First-principles data

r2SCAN run on zinc at a Σ5 coincidence-site-lattice symmetric tilt boundary in fcc Cu, (310) plane and [001] tilt axis, 1.24 solute atoms per nm² (remark: this method missed its lab check) finished: segregation energy at the most stable site, relative to the most stable site in bulk Cu (negative = bound) = -0.18 eV
rev-vdW-DF2 run on Al adatom on a free-standing 1H-NbS2 monolayer with a V_S2 column vacancy (top and bottom S of the same column missing) (remark: not checked against measurements) finished: penetration barrier through the sheet from the landing site = 1.68 eV
ωB97M(2)//PBE0-D3(BJ) run on gas-phase reaction AlEt3 → AlEt2 + Et (remark: not checked against measurements) finished: ΔH_diss(298 K) of the bond = 325.6 kJ/mol
HSE06 on r²SCAN geometries run on non-crystalline In–Ga–Zn oxide with [In]:[Ga]:[Zn] = 4:2:3, O atom (bonded to 3 In; 3.09 Å from the defect) at interstitial H (charge -1; as H on metal; nearest metals In at 1.8 Å, Ga at 2.3 Å, Ga at 2.7 Å, Zn at 2.8 Å and Zn at 3.0 Å) (remark: such values missed their lab check; a learned potential made the glass; usually not the lowest form at this charge) finished: nuclear quadrupole coupling constant C_Q of ¹⁷O = 5.37 MHz
r²SCAN+rVV10//rev-vdW-DF2 run on Al(CH3CH(CH2)CH3)2Cl* dissociation to Al(CH3CH(CH2)CH3)Cl* + CH3CH(CH2)CH3* on the Al/Co termination of CoAl(110) (remark: this method puts whole depositions too far uphill; the slab's lower magnetic state isn't used) finished: reaction energy E_rxn, non-interacting separate adsorbates = -0.58 eV
HSE06 run on interstitial H in amorphous In-Zn oxide (In:Zn = 5:1), mean over sites, Fermi level at the conduction band minimum, against ½H2 (remark: a learned potential made the glass; not checked against measurements; some of its traps are shallow in r2SCAN, and may ionise in a larger cell) finished: E_form, charge state -1 = 1.02 eV
transition-state theory on optB88-vdW//r²SCAN+rVV10 run on clean W(110) surface, reaction Hf(NMe2)4 → C8H23HfN4* + H* (by C-H scission; Hf(NMe2)4 = tetrakis(dimethylamido)hafnium) at a full inhibitor layer of 1,3-dimethylimidazol-2-ylidene (bound by IMe → C5H7N2* + ½ H2; 3.4 per nm²), 1.48 nm² cell, gas at 10 Pa (remark: not checked against measurements; with estimated vibrations) finished: Arrhenius activation energy for reaction from the adsorbed state (250 °C) = 1.46 eV, log10 of the rate constant from the adsorbed state in s⁻¹ at 250 °C = -5.6, log k_b (base 10, backward reaction, s⁻¹) at 250 °C = 6.3, decadic logarithm of the reaction probability per incident molecule at 250 °C = -17.3
r²SCAN molecular dynamics run on Si(100)-(2×1):Br with one Br per dimer Si atom, one impact of a neutral 25 eV Ar atom, incident along the normal, aimed at a point 0.1 Å from the highest Si atom, on a line that passes 0.77 Å from Br 2.1 Å above the top and 0.10 Å from Si at the top, slab at 0 K, depths below the host's highest atom, negative above it (remark: one trajectory, not a mean) finished: kinetic energy (KE) of the substrate atoms at a simulation time of 1.2 fs = 0.00 eV, kinetic energy (KE) of the substrate atoms at a simulation time of 7.1 fs = 0.00 eV, kinetic energy (KE) of the substrate atoms at a simulation time of 13 fs = 0.00 eV, kinetic energy (KE) of the substrate atoms at a simulation time of 19.2 fs = 0.15 eV, kinetic energy (KE) of the substrate atoms at a simulation time of 26.9 fs = 3.90 eV, kinetic energy (KE) of the substrate atoms at a simulation time of 28.7 fs = 6.01 eV
r²SCAN+rVV10 on r²SCAN geometries run on bare p(2×2)-reconstructed Si0.5Ge0.5(100) surface with buckled dimers, recoil ejection of Ge from the surface, kick 25° from the outward normal at a random open azimuth to the Ge atom, which has 2 Ge-Ge and 1 Ge-Si bonds to the surface and is outermost, 1.22 nm² cell at 0 K (remark: not checked against measurements) finished: rigid dissociation energy for loss of neutral Ge (no atoms relaxed) = 5.62 eV
r²SCAN+rVV10//rev-vdW-DF2 run on CHCHC(O)CHCC + O → CCHC(O)CHCC + OH reaction with all species adsorbed on Rh(211) (remark: the same calculation in rev-vdW-DF2 missed its lab check; the slab's lower magnetic state isn't used) finished: transition-state energy relative to the separately adsorbed reactants = 1.34 eV
r²SCAN+rVV10 run on 5-atom W cluster on α-cristobalite SiO2(101) at 4.9 F nm⁻², lowest heaped or upright form finished: smallest W-W separation within the cluster = 2.29 Å, nearest-neighbour distance to surface F = 2.12 Å, Q_Bader of the cluster = 1.02 e, total Hirshfeld spin moment of the cluster = 0.0 μ_B, energy to detach the cluster from the support with its shape held frozen (positive if bound) = 2.76 eV
LAK on r²SCAN geometries run on amorphous gallium-zinc oxide (1:5 Ga:Zn), Zn atom (bonded to 4 O; 3.73 Å from the defect) at an O vacancy (charge +2; the missing O was bonded to 4 Zn; nearest metals Zn at 2.3 Å, Zn at 2.7 Å, Zn at 2.8 Å, Zn at 3.4 Å and Zn at 3.7 Å) (remark: such values missed their lab check; a learned potential made the glass) finished: nuclear quadrupole coupling constant C_Q of ⁶⁷Zn = 20.7 MHz